Calculated properties

r²SCAN run on BaPb3O4 [P-62c, No. 190] finished: in-plane (ab) electron effective mass = 0.30 m0, electron effective mass along the c axis = 0.74 m0
r²SCAN+rVV10 run on SnI2 [C2/m] finished: electron effective mass along [010] = 0.26 m0, effective mass m_n* for electrons 15° away from [10−1] = 0.50 m0, electron effective mass at 22° from c* = 0.83 m0
r²SCAN run on PZT 50/50 [R3, No. 146] finished: in-plane (ab) electron effective mass = 4.7 m0, electron effective mass along the c axis = 3.2 m0
r²SCAN run on TlSO3Cl [R-3m, No. 166] finished: in-plane (ab) electron effective mass = 3.4 m0, electron effective mass along the c axis = 0.69 m0
r²SCAN+U+rVV10 run on (NH4)2Fe(C2O4)Cl3·2H2O [P21/m] finished: electron effective mass along [010] = 50 m0
r²SCAN run on BiPdSbO6 [P-31c, No. 163] finished: in-plane (ab) electron effective mass = 1.9 m0, electron effective mass along the c axis = 1.1 m0
r²SCAN+rVV10 run on RbYCl4 [C2/c, No. 15] finished: electron effective mass along [010] = 4.0 m0, electron mass 17° off the c-axis = 5.1 m0, m_e* (17° from a*) = 17 m0
r²SCAN run on SrCa(SO4)2 [P-3m1] finished: in-plane (ab) electron effective mass = 0.74 m0, electron effective mass along the c axis = 0.68 m0
r²SCAN run on BaB5O7F3 [Cmc21, No. 36] finished: electron effective mass along [010] = 0.57 m0, electron effective mass along the c axis = 0.68 m0, effective electron mass in the a direction = 0.72 m0
r²SCAN+rVV10 run on C7H12N4O5 [P21, No. 4] finished: effective electron mass in the a direction = 27 m0, electron effective mass along [010] = 28 m0
r²SCAN run on K3TlAc2O6 [C2/m] finished: conduction-band effective mass at 2° from the a axis = 0.51 m0, electron effective mass along [010] = 0.53 m0, electron effective mass at 2° from c* = 0.64 m0
r²SCAN+U+rVV10 run on MnAl2I4Br4 [C2/m] finished: effective electron mass in the a direction = 0.93 m0, electron effective mass along [010] = 1.3 m0, m_e* (⊥ ab) = 1.6 m0
r²SCAN+rVV10 run on C6H4N2O2S [P21/c, No. 14] finished: electron mass 2° off the c-axis = 5.3 m0, electron effective mass along [010] = 7.8 m0
r²SCAN+U run on hexagonal lutetium manganite [P63cm, No. 185] finished: in-plane (ab) electron effective mass = 0.75 m0, electron effective mass along the c axis = 9.4 m0
r²SCAN+rVV10 run on CaSb2S4 [C2, No. 5] finished: electron effective mass along [010] = 0.40 m0, conduction-band effective mass at 5° from the a axis = 1.1 m0, electron effective mass at 5° from c* = 2.1 m0
r²SCAN run on Cu2PuO2(PO4)2 [C2/m, No. 12] finished: electron effective mass along [010] = 2.8 m0
r²SCAN run on Ca2SnS4 [Pbam] finished: electron effective mass along [010] = 0.28 m0, effective electron mass in the a direction = 0.39 m0, electron effective mass along the c axis = 0.47 m0
r²SCAN+rVV10 run on K3MoO(SH)S3 [Pmn21, No. 31] finished: electron effective mass along [010] = 1.7 m0, electron effective mass along the c axis = 3.3 m0, effective electron mass in the a direction = 5.3 m0
r²SCAN run on AgB2S4O16 [P-1, No. 2] finished: effective mass m_n* for electrons 18° away from [01−1] = 8.3 m0, effective mass m_n* for electrons 12° away from [111] = 23 m0
r²SCAN run on CsRb2K2ReO6 [C2/m, No. 12] finished: effective mass m_n* for electrons 8° away from [10−1] = 1.0 m0, effective mass m_n* for electrons 8° away from [101] = 1.2 m0, electron effective mass along [010] = 2.4 m0
r²SCAN+rVV10 run on C7H7Ag2BrO8S [P-1] finished: effective mass m_n* for electrons 6° away from [101] = 1.6 m0, effective mass m_n* for electrons 19° away from [10−1] = 3.1 m0
r²SCAN+rVV10 run on Rb5H4At [C2/m, No. 12] finished: effective mass m_n* for electrons 6° away from [101] = 0.91 m0, electron effective mass along [010] = 1.3 m0, effective mass m_n* for electrons 5° away from [10−1] = 1.5 m0
r²SCAN run on RbLiRhF6 [P312] finished: in-plane (ab) electron effective mass = 14 m0
r²SCAN+U run on ZnFeVO4 [C2/m, No. 12] finished: electron effective mass at 10° from c* = 1.2 m0, electron effective mass along [010] = 2.5 m0, conduction-band effective mass at 10° from the a axis = 5.0 m0
r²SCAN+rVV10 run on Pb5S2Br6 [C2/m, No. 12] finished: electron effective mass along [010] = 0.24 m0, effective electron mass in the a direction = 0.59 m0, m_e* (⊥ ab) = 13 m0
r²SCAN+rVV10 run on Rb2LaScSe4 [P2/m, No. 10] finished: electron effective mass along [010] = 0.58 m0, m_e* (7° from a*) = 0.78 m0, electron mass 7° off the c-axis = 1.2 m0
r²SCAN run on RuS2 [Pnnm] finished: electron effective mass along the c axis = 0.38 m0, effective electron mass in the a direction = 0.39 m0, electron effective mass along [010] = 1.4 m0
r²SCAN run on Ra2PdO3 [Immm, No. 71] finished: electron effective mass along [010] = 0.17 m0, electron effective mass along the c axis = 1.1 m0, effective electron mass in the a direction = 6.7 m0
r²SCAN+rVV10 run on TlBaNpS4 [I4mm, No. 107] finished: in-plane (ab) electron effective mass = 3.5 m0, electron effective mass along the c axis = 18 m0
r²SCAN run on FrSb(AsO4)2 [P-3, No. 147] finished: in-plane (ab) electron effective mass = 0.54 m0, electron effective mass along the c axis = 1.0 m0
r²SCAN run on LaNbRh2Sb2 [Pmn21, No. 31] finished: electron effective mass along [010] = 0.58 m0, effective electron mass in the a direction = 0.63 m0, electron effective mass along the c axis = 1.0 m0
r²SCAN+rVV10 run on AcH2I [P-3m1, No. 164] finished: in-plane (ab) electron effective mass = 0.88 m0, electron effective mass along the c axis = 0.84 m0